Calculated properties

According to DD-PBE0 on HSE06 geometries, a pair made of Ti replacing Zr and Y replacing Zr in monoclinic zirconium dioxide (charge 0, spin 1/2, about C1 symmetry, nucleus: Zr with 7 O at 2.01 to 2.35 Å, 2.19 Å from the atom with the most spin) (remark: a lower, rearranged state exists) has a C_Q(⁹¹Zr) of -37.0 MHz and a local spin population from Voronoi analysis of -0.014 electrons.
At the PBEsol on HSE06 geometries level, Y on Zr's site next to interstitial H in HfZrO4 [Pc] (polar orthorhombic phase, Hf and Zr in alternate (001) planes, charge -1, spin 1/2, about C1 symmetry, nucleus: Zr with 7 O at 2.11 to 2.28 Å and 1 H at 2.50 Å, with the most spin) (remark: not checked against measurements; this charge is never the stable one) shows a C_Q(⁹¹Zr) of 24.4 MHz.